First-principles data

Within RPBE, the O-decorated Σ17 [001](530) symmetric tilt GB of bcc-Mo (with 1.15 solute atoms per square nanometre) (remark: the same calculation in r2SCAN missed its lab check) is found to have an impurity segregation energy at its preferred segregation site, relative to its preferred site in bulk molybdenum (negative if bound) of -2.09 eV.